{"compound": "Nb2VB4", "space_group": "Immm", "method": "DFT-r2SCAN", "energy of formation [eV/atom]": -0.78}
{"compound": "Sr2Mg4Pt3", "space_group": "P-62m", "method": "DFT-r2SCAN", "energy of formation [eV/atom]": -0.78}
{"compound": "NbWS4", "space_group": "Pm", "method": "r²SCAN+rVV10", "energy of formation [eV/atom]": -1.06}
{"compound": "Co3Ga", "space_group": "Immm", "method": "DFT-r2SCAN", "energy of formation [eV/atom]": -0.09}
{"compound": "Y2RuAl3", "space_group": "P63/mmc", "method": "DFT-r2SCAN", "energy of formation [eV/atom]": -0.67}
{"compound": "RbHg2MnCl8", "space_group": "P-1", "method": "r²SCAN+U+rVV10", "energy of formation [eV/atom]": -1.17}
{"compound": "Pu2SbTe", "space_group": "P4/mmm", "method": "r²SCAN+rVV10", "energy of formation [eV/atom]": -1.25}
{"compound": "MnPd5Au6", "space_group": "Immm", "method": "DFT-r2SCAN", "energy of formation [eV/atom]": -0.20}
{"compound": "Ti2RhIr", "space_group": "Cmcm", "method": "DFT-r2SCAN", "energy of formation [eV/atom]": -0.90}
{"compound": "Sr3Sn2S7", "space_group": "Pbam", "method": "DFT-r2SCAN", "energy of formation [eV/atom]": -1.48}
{"compound": "TlMgSbCl6", "space_group": "P312", "method": "r²SCAN+rVV10", "energy of formation [eV/atom]": -1.47}
{"compound": "C32H20Co2N2O8", "space_group": "C2/m", "method": "r²SCAN+rVV10", "energy of formation [eV/atom]": -0.23}
{"compound": "CrTa2O5N", "space_group": "Pc", "method": "r²SCAN+U", "energy of formation [eV/atom]": -2.61}
{"compound": "Nb2Fe", "space_group": "I4/mcm", "method": "DFT-r2SCAN", "energy of formation [eV/atom]": 0.06}
{"compound": "Cs2AuCl5", "space_group": "I4mm", "method": "r²SCAN+rVV10", "energy of formation [eV/atom]": -1.47}
{"compound": "FePd2Au3", "space_group": "P-1", "method": "DFT-r2SCAN", "energy of formation [eV/atom]": -0.08}